amorphous indium gallium zinc oxide with an atomic ratio of In:Ga:Zn = 3:2:1, Ga atom (with a share of the trapped electrons; neighbours O at 1.87, 1.93, 1.98 and 2.24 Å; nearest metal In at 2.58 Å; 1.64 Å from the defect) at an O vacancy (charge 0; the missing O was bonded to 1 In, 2 Ga and 1 Zn; nearest metals In at 1.6 Å, Ga at 1.6 Å, Ga at 2.7 Å, Zn at 3.1 Å and Ga at 3.2 Å) / HSE06 on r2SCAN geometries (remark: such values missed their lab check; a learned potential made the glass; the structure isn't a minimum in HSE06; the sign means little, as η is near 1) / C_Q(⁷¹Ga): 14.4 MHz / asymmetry parameter η of the electric field gradient tensor: 0.98
amorphous Ga-Zn-O with Ga:Zn = 1:1, Ga atom (bonded to 4 O; 3.28 Å from the defect) at interstitial H (charge -1; as H on metal; nearest metals Zn at 1.7 Å, Zn at 1.7 Å, Zn at 3.2 Å, Ga at 3.3 Å and Ga at 3.3 Å) / LAK on r2SCAN geometries (remark: such values missed their lab check; a learned potential made the glass; usually not the lowest form at this charge) / C_Q(⁷¹Ga): -22.3 MHz
amorphous indium gallium zinc oxide with an atomic ratio of In:Ga:Zn = 1:4:1, Ga atom (bonded to 4 O; to 5 O without the defect; 3.84 Å from the defect) at interstitial H (charge -1; as a hydroxyl; nearest metals Zn at 2.4 Å, Ga at 2.5 Å, In at 2.6 Å, Zn at 2.7 Å and Zn at 2.7 Å) / HSE06 on r2SCAN geometries (remark: such values missed their lab check; a learned potential made the glass; it may ionize in a larger cell; metals trap two of the electrons, and in HSE06 such forms are almost never as stable as charge +1) / C_Q(⁷¹Ga): 22.5 MHz
amorphous indium gallium zinc oxide with an atomic ratio of In:Ga:Zn = 2:1:3, Ga atom (bonded to 5 O; to 4 O without the defect; 3.83 Å from the defect) at interstitial H (charge -1; as H on metal; nearest metals Zn at 1.6 Å, Zn at 1.7 Å, Zn at 2.8 Å, Zn at 2.8 Å and Ga at 3.0 Å) / HSE06 on r2SCAN geometries (remark: such values missed their lab check; a learned potential made the glass; usually not the lowest form at this charge) / C_Q(⁷¹Ga): 15.0 MHz
amorphous Ga-Zn oxide (Ga:Zn = 2:1), Ga atom (bonded to 4 O; 3.21 Å from the defect) at an O vacancy holding two H (charge 0; as two H on metals; the missing O was bonded to 2 Ga and 1 Zn; nearest metals Ga at 1.7 Å, Ga at 1.9 Å, Zn at 2.0 Å, Zn at 3.0 Å and Ga at 3.1 Å) / DFT (r2SCAN) (remark: such values missed their lab check; a learned potential made the glass) / C_Q(⁷¹Ga): -12.6 MHz / asymmetry parameter η of the electric field gradient tensor: 0.68
amorphous In-Ga-O with In:Ga = 1:5, Ga atom (with a share of the trapped electrons; neighbours O at 1.90, 1.96 and 2.08 Å; nearest metal In at 2.66 Å; 1.69 Å from the defect) at an O vacancy holding one H (charge -1; as H on metal; the missing O was bonded to 1 In and 2 Ga; nearest metals Ga at 1.7 Å, In at 1.9 Å, Ga at 2.1 Å, Ga at 3.1 Å and Ga at 3.6 Å) / LAK on r2SCAN geometries (remark: such values missed their lab check; a learned potential made the glass; metals trap two of the electrons, and in HSE06 such forms are almost never as stable as charge +1) / C_Q(⁷¹Ga): -39.4 MHz / asymmetry parameter η of the electric field gradient tensor: 0.41
InGaZnO₄ with an amorphous structure, Ga atom (bonded to 4 O; 2.92 Å from the defect) at an O vacancy (charge +2; the missing O was bonded to 2 Ga and 1 Zn; nearest metals Zn at 2.1 Å, Ga at 2.4 Å, Zn at 2.9 Å, Ga at 2.9 Å and In at 3.1 Å) / LAK on r2SCAN geometries (remark: such values missed their lab check; a learned potential made the glass) / C_Q(⁷¹Ga): 18.3 MHz
amorphous indium gallium zinc oxide with an atomic ratio of In:Ga:Zn = 1:2:1, Ga atom (bonded to 4 O; 3.49 Å from the defect) at an O vacancy holding two H (charge +2; as one H on metal and a hydroxyl; the missing O was bonded to 2 In, 1 Ga and 1 Zn; nearest metals Zn at 2.0 Å, In at 2.2 Å, In at 2.3 Å, Ga at 2.5 Å and In at 3.4 Å) / LAK on r2SCAN geometries (remark: such values missed their lab check; a learned potential made the glass) / C_Q(⁷¹Ga): 5.8 MHz
amorphous In-Ga-O with In:Ga = 1:1, Ga atom (bonded to 4 O; 3.96 Å from the defect) at an O vacancy holding one H (charge +1; as H on metal; the missing O was bonded to 1 In and 2 Ga; nearest metals Ga at 1.6 Å, In at 2.2 Å, Ga at 2.8 Å, In at 3.4 Å and Ga at 3.6 Å) / DFT (r2SCAN) (remark: such values missed their lab check; a learned potential made the glass; includes a lasting rearrangement of the glass) / C_Q(⁷¹Ga): -11.9 MHz / asymmetry parameter η of the electric field gradient tensor: 0.59
amorphous Ga-Zn-O with Ga:Zn = 1:2, Ga atom (bonded to 4 O; 3.98 Å from the defect) at an O vacancy with one H 2.1 Å away (charge +1; as H on metal; the missing O was bonded to 3 Ga; the metals nearest to the vacant site are Ga at 1.9 Å, Ga at 2.2 Å, Ga at 2.4 Å, Zn at 2.6 Å and Zn at 2.7 Å) / HSE06 on r2SCAN geometries (remark: such values missed their lab check; a learned potential made the glass) / C_Q(⁷¹Ga): 23.9 MHz
amorphous In-Ga-O with In:Ga = 1:2, Ga atom (bonded to 5 O at 1.83 to 2.21 Å), defect-free, melt-quenched sample 8 / LAK on r2SCAN geometries (remark: such values missed their lab check; a learned potential made the glass) / C_Q(⁷¹Ga): 19.4 MHz
amorphous indium gallium zinc oxide with an atomic ratio of In:Ga:Zn = 2:1:1, Ga atom (bonded to 4 O; 3.36 Å from the defect) at interstitial H (charge -1; as a hydroxyl; nearest metals Zn at 2.6 Å, Ga at 2.7 Å, In at 2.7 Å, In at 2.7 Å and Zn at 3.1 Å) / HSE06 on r2SCAN geometries (remark: such values missed their lab check; a learned potential made the glass; it may ionize in a larger cell; metals trap two of the electrons, and in HSE06 such forms are almost never as stable as charge +1) / C_Q(⁷¹Ga): 16.6 MHz
amorphous Ga-Zn-O with Ga:Zn = 5:1, Ga atom (bonded to 4 O at 1.81 to 1.88 Å) (the 3rd highest in coupling of 4 such), defect-free, melt-quenched sample 6 / LAK on r2SCAN geometries (remark: such values missed their lab check; a learned potential made the glass) / C_Q(⁷¹Ga): 13.3 MHz
amorphous Ga-Zn-O with Ga:Zn = 1:5, Ga atom (bonded to 4 O at 1.79 to 1.90 Å), defect-free, melt-quenched sample 4 / r2SCAN with semicore states (remark: such values missed their lab check; a learned potential made the glass) / C_Q(⁷¹Ga): -21.0 MHz
amorphous indium gallium zinc oxide with an atomic ratio of In:Ga:Zn = 1:3:2, Ga atom (bonded to 4 O at 1.83 to 1.89 Å) (the lower in coupling of 2 such), defect-free, melt-quenched sample 8 / r2SCAN with semicore states (remark: such values missed their lab check; a learned potential made the glass) / C_Q(⁷¹Ga): -8.4 MHz
Ga₂O₃ with an amorphous structure, Ga atom (bonded to 4 O; 3.35 Å from the defect) at an O vacancy holding one H (charge -1; as H on metal; the missing O was bonded to 3 Ga; nearest metals Ga at 1.5 Å, Ga at 1.8 Å, Ga at 2.2 Å, Ga at 3.3 Å and Ga at 3.4 Å) / HSE06 on r2SCAN geometries (remark: such values missed their lab check; a learned potential made the glass; metals trap two of the electrons) / C_Q(⁷¹Ga): -21.3 MHz
amorphous indium gallium zinc oxide with an atomic ratio of In:Ga:Zn = 2:3:1, Ga atom (neighbours O at 1.83, 1.84 and 1.95 Å; H at 1.52 Å; nearest metal In at 3.11 Å; 1.52 Å from the defect) at an O vacancy holding two H (charge 0; as two H on metals; the missing O was bonded to 2 In and 2 Ga; nearest metals Ga at 2.2 Å, In at 2.3 Å, In at 2.4 Å, Ga at 2.5 Å and In at 3.4 Å) / DFT (r2SCAN) (remark: such values missed their lab check; a learned potential made the glass; the sign means little, as η is near 1) / C_Q(⁷¹Ga): 28.3 MHz / asymmetry parameter η of the electric field gradient tensor: 0.91
amorphous indium gallium zinc oxide with an atomic ratio of In:Ga:Zn = 2:1:2, Ga atom (bonded to 4 O at 1.80 to 1.88 Å), defect-free, melt-quenched sample 6 / LAK on r2SCAN geometries (remark: such values missed their lab check; a learned potential made the glass) / C_Q(⁷¹Ga): -16.0 MHz
amorphous indium gallium zinc oxide with an atomic ratio of In:Ga:Zn = 10:1:1, Ga atom (bonded to 4 O; 3.66 Å from the defect) at interstitial H (charge -1; as a hydroxyl; nearest metals In at 2.5 Å, In at 2.6 Å, In at 2.7 Å, In at 2.7 Å and In at 3.0 Å) / LAK on r2SCAN geometries (remark: such values missed their lab check; a learned potential made the glass; it may ionize in a larger cell; metals trap two of the electrons, and in HSE06 such forms are almost never as stable as charge +1; includes a lasting rearrangement of the glass) / C_Q(⁷¹Ga): 14.9 MHz
amorphous In-Ga-O with In:Ga = 2:1, Ga atom (bonded to 5 O; 3.23 Å from the defect) at interstitial H (charge -1; as a hydroxyl; nearest metals In at 2.4 Å, Ga at 2.4 Å, In at 2.6 Å, In at 2.6 Å and In at 3.1 Å) / LAK on r2SCAN geometries (remark: such values missed their lab check; a learned potential made the glass; metals trap two of the electrons, and in HSE06 such forms are almost never as stable as charge +1; includes a lasting rearrangement of the glass) / C_Q(⁷¹Ga): 6.8 MHz